{"formula": "oxygen vacancy with incorporated hydrogen near the interface between amorphous HfO2 and the amorphous SiO2 beneath it", "case": "2.0 Å into the amorphous HfO2 from interface 1", "xc": "r2SCAN", "remark": "one site in one model; shallow levels aren't counted; the passivant doesn't stay bonded at the defect; a nearby site is lower; a lower state of another sort isn't counted; includes a wider rearrangement of the stack", "stable defect charge at E_F − E_V = 0, with E_V that of a-HfO2 [e]": 3, "q at E_F = E_CBM of amorphous HfO2 [e]": -3}